DFT results

According to r2SCAN, Hf<sub>3</sub>SiC<sub>2</sub> (P6<sub>3</sub>/mmc) has a bulk modulus of 190 GPa. At the r2SCAN level, CeCoB<sub>4</sub> (P4/mmm) shows a net magnetic moment of 0.08 μB per atom. At the r²SCAN+rVV10 level, TiMn<sub>3</sub>RuP<sub>4</sub> (C2/m) shows a formation energy of -0.69 eV per atom. At the r2SCAN level, Mn3Si (Pm-3n) shows a shear modulus of 88 GPa and a Young's modulus of 193 GPa. According to AFQMC on cohesion (with the RPA's size correction), AgScS<sub>2</sub> (I4<sub>1</sub>md) has a cohesive energy by AFQMC of 4.56 eV per atom and a share of the cohesive energy that comes from correlation of 37 %. According to PBEsol, MnFeB2 (Pmn21) has a formation energy of -0.48 eV per atom. At the r2SCAN level, Cd<sub>4</sub>MnFe<sub>4</sub>Al<sub>6</sub>S<sub>20</sub> (I-42m) shows a shear modulus of 20 GPa and a Young's modulus of 52 GPa. According to r2SCAN, Mn5Fe3C4 (Amm2) has a net magnetic moment of 0.00 μB per atom. According to r2SCAN, Sc<sub>2</sub>Ge (Pnma) has a volume of 20.9 Å³ per atom. According to PBEsol, MnV<sub>2</sub>N<sub>3</sub> (Amm2) has a volume of 8.3 Å³ per atom. At the r2SCAN level, SrAgAl (Imm2) shows a formation energy of -0.29 eV per atom. At the r2SCAN level, Sr2CrMn2P2O2 (I4/mmm) shows a shear modulus of 58 GPa and a Young's modulus of 138 GPa. At the r2SCAN level, BaPd3Si5 (Pmmn) shows a calculated band gap of 0.00 eV. At the r²SCAN+rVV10 level, MgMo<sub>2</sub>Se<sub>7</sub> (P2<sub>1</sub>/c) shows a density of 5.60 g/cm³, an energy above competing phases of 60 meV/atom and a cohesive energy of 3.97 eV/atom. According to r²SCAN+U, CaLuV2O6 (P21) (remark: the magnetic order is undecided) has a net magnetic moment of 0.30 μB per atom. At the r2SCAN level, MnNi4Al6 (Immm) shows a shear modulus of 85 GPa and a Young's modulus of 212 GPa.